PBEsol ΔSCF on r2SCAN+rVV10 geometries gives a Cl atom (in Cl3H2HfO3Zr; bonded to Zr; accepting an H bond from O; one of 3 alike) of the adsorbed product of the step Hf-O-H* + ZrCl4 → Hf-O-ZrCl3* + HCl (earlier: HfCl4 binds at O-H and loses Cl as HCl, then H2O replaces the grafted group's Cl with OH, releasing HCl (three times)) on α-cristobalite SiO₂(101) surface with 4.9 single silanol groups per nm² (adsorbate coverage of 0.61 per nm²) (remark: not checked against measurements; the product may have lower forms) a core-level Cl 2p3/2 binding-energy shift (relative to Cl bonded to Zr in gaseous ZrCl4) of -1.42 eV. B2GP-PLYP-D3(BJ)//ωB97X-D3(BJ) predicts that dissociative ionization of gaseous AuH by electron impact to give Au + H⁺ + 2 e⁻ (remark: not checked against measurements) has a thermochemical threshold energy at 0 K of 16.53 eV. B2GP-PLYP-D3(BJ)//ωB97X-D3(BJ) gives gaseous TiEt⁺ (triplet, rearranged, cation of: ethyltitanium) (remark: the singlet is spin-contaminated, so the true gap is probably about twice this) an electronic energy of the singlet relative to the triplet of 0.45 eV. r2SCAN+rVV10 predicts that a W atom (in Cl3OW; bonded to O and 3 Cl, and to Si of the surface) of reacted WOCl4 (split into Cl3OW (on Ni and Si) and Cl (on Si)) on bare NiSi(010), in the setting Pnma, whose b is the shortest axis (coverage 0.89 per nm²) (remark: the thin slab distorts; the surface is metastable, as it has a lower form; other products may be lower) has a bond length W-O of 1.87 Å, a shortest bond length W-Cl of 2.25 Å, a longest bond length W-Cl of 2.42 Å, a bond length W-Si (to the surface) of 2.43 Å and a height above the adsorbate-free surface's top heavy atom of 2.0 Å.